First-principles data

Q: What does r2SCAN give for ZrTa2Ga2 [P4/mbm]?
A: The quadrupole coupling size (Ta) is 666 MHz, the highest NQR line (Ta) is 143 MHz, the field gradient Vzz (Ga) is -2.43 ×10²¹ V/m², the field gradient's asymmetry (Ga) is 0.18, the quadrupole coupling size (Ga) is 10.0 MHz and the highest NQR line (Ga) is 5.05 MHz.

Task: estimate the r2SCAN+rVV10 result for orthorhombic C₄H₈Cl₃MnN [Cmc2₁].
Answer: quadrupole coupling size (Mn) 8.83 MHz and highest NQR line (Mn) 2.36 MHz

Q: What does r2SCAN give for V2IrN [R-3m]?
A: The quadrupole coupling size (N) is 0.126 MHz and the highest NQR line (N) is 0.095 MHz.

Task: estimate the r2SCAN result for tetragonal Ca₂Lu₂Sn₂O [I4/mmm].
Answer: quadrupole coupling size (Lu) 816 MHz, highest NQR line (Lu) 175 MHz, field gradient Vzz (Sn) -2.79 ×10²¹ V/m², field gradient's asymmetry (Sn) 0.00, field gradient Vzz (O) 0.75 ×10²¹ V/m² and field gradient's asymmetry (O) 0.00

Q: What does r2SCAN give for orthorhombic TiAu₆Al₂ [Fmmm]?
A: The quadrupole coupling size (Al) is 2.15 MHz and the highest NQR line (Al) is 0.600 MHz.

Task: estimate the r2SCAN+rVV10 result for orthorhombic CsDyZnS₃ [Cmcm].
Answer: quadrupole coupling size (Zn) 13.8 MHz and highest NQR line (Zn) 4.15 MHz

Task: estimate the r2SCAN+rVV10 result for orthorhombic CuMnSn₂Te₅ [Cmc2₁].
Answer: quadrupole coupling size (Mn) 12.6 MHz and highest NQR line (Mn) 3.77 MHz

Q: What does r2SCAN give for monoclinic Ac₂MnScS₆ [P2₁/c]?
A: The quadrupole coupling size (Sc) is 21.5 MHz, the highest NQR line (Sc) is 4.25 MHz, the field gradient Vzz (Ac) is 10.7 ×10²¹ V/m² and the field gradient's asymmetry (Ac) is 0.77.

Q: What does r2SCAN+rVV10 give for orthorhombic CsRbHBr₃ [Cmcm]?
A: The quadrupole coupling size (Rb) is 20.5 MHz, the highest NQR line (Rb) is 10.4 MHz, the field gradient Vzz (H) is 0.44 ×10²¹ V/m², the field gradient's asymmetry (H) is 0.05, the quadrupole coupling size (H) is 0.031 MHz and the highest NQR line (H) is 0.023 MHz.

Q: What does r2SCAN+rVV10 give for tetragonal ZrBi₂ [I4/mcm]?
A: The quadrupole coupling size (Bi) is 490 MHz and the highest NQR line (Bi) is 78.9 MHz.

Task: estimate the r2SCAN result for monoclinic KY₂NbO₆ [C2/m].
Answer: quadrupole coupling size (Nb) 68.3 MHz and highest NQR line (Nb) 11.4 MHz

Q: What does r2SCAN give for monoclinic LaAg₃Ga [Cm]?
A: The quadrupole coupling size (Ga) is 10.6 MHz and the highest NQR line (Ga) is 5.33 MHz.

Task: estimate the r2SCAN result for rhombohedral SrPd₄Zn₂Al [R-3m].
Answer: quadrupole coupling size (Zn) 12.2 MHz, highest NQR line (Zn) 3.66 MHz, field gradient Vzz (Al) -0.61 ×10²¹ V/m², field gradient's asymmetry (Al) 0.00, quadrupole coupling size (Al) 2.15 MHz and highest NQR line (Al) 0.646 MHz

Task: estimate the r2SCAN+rVV10 result for BeAsBr [Cmcm].
Answer: quadrupole coupling size (As) 221 MHz, highest NQR line (As) 114 MHz, field gradient Vzz (Br) -24.3 ×10²¹ V/m², field gradient's asymmetry (Br) 0.69, quadrupole coupling size (Br) 181 MHz and highest NQR line (Br) 97.6 MHz

Q: What does r2SCAN give for tetragonal La₂Pd₃Zn₄In [P-4m2]?
A: The quadrupole coupling size (In) is 144 MHz and the highest NQR line (In) is 24.0 MHz.

Task: estimate the r2SCAN result for orthorhombic MgZnAl [Pnma].
Answer: quadrupole coupling size (Zn) 9.55 MHz, highest NQR line (Zn) 2.78 MHz, field gradient Vzz (Al) -1.00 ×10²¹ V/m², field gradient's asymmetry (Al) 0.54, quadrupole coupling size (Al) 3.53 MHz and highest NQR line (Al) 1.01 MHz

Task: estimate the r2SCAN result for triclinic ZrPd₈Bi₂ [P-1].
Answer: quadrupole coupling size (Bi) 177 MHz and highest NQR line (Bi) 29.3 MHz

Q: What does r2SCAN give for rhombohedral InTiSe₂ [R3m]?
A: The quadrupole coupling size (Ti) is 12.0 MHz and the highest NQR line (Ti) is 2.56 MHz.

Task: estimate the r2SCAN result for SrMg2In3 [P63/mmc].
Answer: quadrupole coupling size (Mg) 4.65 MHz and highest NQR line (Mg) 1.39 MHz

Q: What does r2SCAN give for tetragonal CoNi₆Pd [P4/mmm]?
A: The quadrupole coupling size (Pd) is 10.7 MHz and the highest NQR line (Pd) is 3.20 MHz.

Task: estimate the r2SCAN result for orthorhombic Nb₂Ru₃Ga [Cmmm].
Answer: quadrupole coupling size (Ga) 14.5 MHz and highest NQR line (Ga) 7.35 MHz

Q: What does r2SCAN give for orthorhombic NbInSb [Fddd]?
A: The quadrupole coupling size (In) is 527 MHz, the highest NQR line (In) is 84.6 MHz, the field gradient Vzz (Sb) is -16.6 ×10²¹ V/m², the field gradient's asymmetry (Sb) is 0.97, the quadrupole coupling size (Sb) is 217 MHz and the highest NQR line (Sb) is 57.8 MHz.

Task: estimate the r2SCAN result for tetragonal Ru₂NbIn [P4/mmm].
Answer: quadrupole coupling size (Nb) 30.4 MHz, highest NQR line (Nb) 5.06 MHz, field gradient Vzz (In) -4.76 ×10²¹ V/m², field gradient's asymmetry (In) 0.00, quadrupole coupling size (In) 88.9 MHz and highest NQR line (In) 14.8 MHz

Q: What does r2SCAN give for cubic Ca₃Cu₆Al₂ [Im-3m]?
A: The quadrupole coupling size (Cu) is 27.8 MHz, the highest NQR line (Cu) is 13.9 MHz, the field gradient Vzz (Al) is 2.70 ×10²¹ V/m², the field gradient's asymmetry (Al) is 0.00, the quadrupole coupling size (Al) is 9.58 MHz and the highest NQR line (Al) is 2.87 MHz.

Task: estimate the r2SCAN result for tetragonal Nb₂MoPd [P4/mmm].
Answer: quadrupole coupling size (Mo) 2.38 MHz, highest NQR line (Mo) 0.715 MHz, field gradient Vzz (Pd) -5.07 ×10²¹ V/m², field gradient's asymmetry (Pd) 0.00, quadrupole coupling size (Pd) 81.0 MHz and highest NQR line (Pd) 24.3 MHz

Q: What does r2SCAN+rVV10 give for Ba2BiZnS5 [Cmc21]?
A: The quadrupole coupling size (Zn) is 12.6 MHz and the highest NQR line (Zn) is 3.71 MHz.

Task: estimate the r2SCAN+U+rVV10 result for orthorhombic Rb₂NaCuBr₅ [Cmc2₁].
Answer: quadrupole coupling size (Cu) 68.6 MHz and highest NQR line (Cu) 34.3 MHz

Task: estimate the r2SCAN result for orthorhombic La₂Ni₉Al [Cmmm].
Answer: quadrupole coupling size (Al) 10.1 MHz and highest NQR line (Al) 2.82 MHz

Task: estimate the r2SCAN result for ZnInGaSe2S2 [C2].
Answer: quadrupole coupling size (In) 39.8 MHz, highest NQR line (In) 6.62 MHz, field gradient Vzz (Ga) 0.55 ×10²¹ V/m², field gradient's asymmetry (Ga) 0.75, quadrupole coupling size (Ga) 2.28 MHz and highest NQR line (Ga) 1.24 MHz

Q: What does r2SCAN+U+rVV10 give for triclinic RbK₂TiBr₆ [P1]?
A: The quadrupole coupling size (Ti) is 52.7 MHz and the highest NQR line (Ti) is 11.3 MHz.

Q: What does r2SCAN give for tetragonal Ho₂Cu₂In [P4/mbm]?
A: The quadrupole coupling size (In) is 186 MHz and the highest NQR line (In) is 31.1 MHz.

Q: What does r2SCAN+U give for CaLaCuGaO5 [Cm]?
A: The quadrupole coupling size (La) is 54.5 MHz, the highest NQR line (La) is 11.5 MHz, the field gradient Vzz (Cu) is -11.5 ×10²¹ V/m², the field gradient's asymmetry (Cu) is 0.13, the quadrupole coupling size (Cu) is 61.3 MHz and the highest NQR line (Cu) is 30.7 MHz.